Calculated properties

Task: estimate the DFT (r2SCAN) result for monoclinic Ce₂NpTaN₆ (P2₁/c, no. 14).
Answer: mean Bader effective charge QB of Ce 2.05 e, mean Bader effective charge QB of Np 2.34 e, mean Bader effective charge QB of Ta 2.63 e and mean Bader effective charge QB of N -1.51 e

Task: estimate the DFT (r2SCAN) result for Mg6Ir5Zn (Cmmm).
Answer: mean Bader effective charge QB of Mg 1.61 e, mean Bader effective charge QB of Ir -1.86 e and mean Bader effective charge QB of Zn -0.38 e